First-principles data

## Zn3MnO4 (Pmc21)
r2SCAN+U+rVV10 results
volumetric mass density: 5.42 g/cm3
decomposition energy (negative if stable): 12 meV per atom